DFT results

Compound	Space group	Method	Result
BaSr4Al9	R-3m	DFT (r2SCAN)	unscreened plasma energy of the conduction electrons 3.05 eV; unscreened plasma energy (minimum over polarisation directions) 1.65 eV; energy of the lowest plasmon mode 11.63 eV; solar absorptivity of the opaque material 41 %; luminous transmittance of a 10 nm thick film 21 %; width of the energy range where the principal components of Re ε differ in sign 0.00 eV
tetragonal FeRh8	I4/mmm	DFT (r2SCAN)	unscreened plasma energy of the conduction electrons 5.05 eV; unscreened plasma energy (minimum over polarisation directions) 4.92 eV; energy of the lowest plasmon mode 8.93 eV; localized surface plasmon resonance quality factor −ε1/ε2 at 633 nm 1.0; solar absorptivity of the opaque material 18 %; luminous transmittance of a 10 nm thick film 10 %
hexagonal CrCoAs	P-62m	DFT (r2SCAN)	unscreened plasma energy of the conduction electrons 2.46 eV; unscreened plasma energy (minimum over polarisation directions) 2.15 eV; energy of the lowest plasmon mode 20.89 eV; solar absorptivity of the opaque material 49 %; luminous transmittance of a 10 nm thick film 22 %; width of the energy range where the principal components of Re ε differ in sign 0.00 eV
hexagonal Sc2ZrZn6	P6/mmm	DFT (r2SCAN)	unscreened plasma energy of the conduction electrons 4.48 eV; unscreened plasma energy (minimum over polarisation directions) 3.70 eV; energy of the lowest plasmon mode 14.56 eV; localized surface plasmon resonance quality factor −ε1/ε2 at 633 nm 0.34; solar absorptivity of the opaque material 43 %; luminous transmittance of a 10 nm thick film 38 %